Simulation summary

orthorhombic Sr4ZrMn3O12 in Cmmm, No. 65 was studied in r2SCAN, where its maximum spin magnetic moment on a single atom equals 2.880 μ_B.
rhombohedral NaFeO2 in R-3m, No. 166 (opposite spins on successive (11-20) layers) was studied in HSE06, where its maximum spin magnetic moment on a single atom equals 0.913 μ_B. Measurements on NaFeO2 (β, Pna21) find an ordered moment of 4.2 μB (for Fe, 290 K).